DFT results

With r2SCAN ΔSCF on r2SCAN+rVV10 geometries, we obtain for an O atom (in C5MoO5; bonded to C; one of 5 alike) of the adsorbed product of the step Mo(CO)6 → Mo(CO)5* + CO* on adsorbate-free Al(111) (at a coverage of 0.91/nm²) (remark: its lab check passed, but had no case like this; the product may have lower forms) an E_B(O 1s) (E_F = 0, calibrated to one experimental line) of 532.77 eV. Calculations on the gas-phase EI fragmentation pathway Fe(CO)(NO)2 + e⁻ → [Fe(CO)(NO)]⁺ + NO + 2e⁻ with B2GP-PLYP-D3(BJ)//ωB97X-D3(BJ) (remark: not checked against measurements; a ground state's spin is unsure) yield a thermochemical threshold at 0 K of 8.92 eV.